Computed values

Task: estimate the r2SCAN meta-GGA result for Hf2Zr2AuC3 [P63/mmc].
Answer: volumetric mass density 10.90 g/cm3, E$_{compound}$ − E$_{competing}$ phases 25 meV per atom, atomization energy per atom 7.23 eV/atom and density of states at the Fermi level 0.46 per eV per atom

Q: What does r2SCAN meta-GGA give for CSc$_3$Si [Pm$\bar{3}$m]?
A: The volumetric mass density is 3.37 g/cm3, the E$_{compound}$ − E$_{competing}$ phases is -44 meV per atom, the atomization energy per atom is 5.65 eV/atom and the density of states at the Fermi level is 0.47 per eV per atom.

Task: estimate the r2SCAN meta-GGA result for GeInO$_3$ [P$\bar{3}$1m].
Answer: volumetric mass density 5.32 g/cm3, E$_{compound}$ − E$_{competing}$ phases 19 meV per atom and atomization energy per atom 4.69 eV/atom

Q: What does r2SCAN meta-GGA give for the magnesium manganese tin oxide Mg$_2$MnSnO$_6$ [R3]?
A: The volumetric mass density is 5.07 g/cm3, the E$_{compound}$ − E$_{competing}$ phases is 35 meV per atom and the atomization energy per atom is 5.06 eV/atom.

Q: What does r2SCAN+rVV10 give for AgCdCuSiTe$_4$ [I$\bar{4}$]?
A: The volumetric mass density is 5.84 g/cm3, the E$_{compound}$ − E$_{competing}$ phases is 12 meV per atom and the atomization energy per atom is 3.11 eV/atom.

Task: estimate the r2SCAN+rVV10 result for ditellurium pentoxide [P2$_1$].
Answer: volumetric mass density 5.76 g/cm3, E$_{compound}$ − E$_{competing}$ phases 1 meV per atom and atomization energy per atom 3.82 eV/atom
When it is measured, the density is 5.69 g/cm³.

Task: estimate the r2SCAN meta-GGA result for NOZr$_4$ [P$\bar{3}$m1].
Answer: volumetric mass density 6.73 g/cm3, E$_{compound}$ − E$_{competing}$ phases 53 meV per atom, atomization energy per atom 6.70 eV/atom and density of states at the Fermi level 0.50 per eV per atom

Task: estimate the r2SCAN meta-GGA result for ordered RhIn$_{0.2}$Al$_{0.8}$ [P4/mmm].
Answer: volumetric mass density 8.82 g/cm3, E$_{compound}$ − E$_{competing}$ phases 4 meV per atom, atomization energy per atom 5.43 eV/atom and density of states at the Fermi level 0.26 per eV per atom

Task: estimate the r2SCAN+rVV10 result for O$_5$SbV [C2/c].
Answer: volumetric mass density 4.25 g/cm3, E$_{compound}$ − E$_{competing}$ phases -12 meV per atom and atomization energy per atom 5.15 eV/atom

Task: estimate the r2SCAN+rVV10 result for ordered LiIn$_{0.5}$Al$_{0.5}$Se$_2$ [I$\bar{4}$].
Answer: volumetric mass density 4.02 g/cm3, E$_{compound}$ − E$_{competing}$ phases -1 meV per atom and atomization energy per atom 3.69 eV/atom

Q: What does r2SCAN meta-GGA give for the praseodymium cobalt germanide PrCoGe$_2$ [Cmcm]?
A: The volumetric mass density is 7.60 g/cm3, the E$_{compound}$ − E$_{competing}$ phases is -19 meV per atom and the density of states at the Fermi level is 0.35 per eV per atom.

Task: estimate the r2SCAN+U result for YAlO3 [Pnma].
Answer: volumetric mass density 5.35 g/cm3 and E$_{compound}$ − E$_{competing}$ phases -2 meV per atom
In experiments on it, the density is 5.37 g/cm³ (298 K, Ce-activated).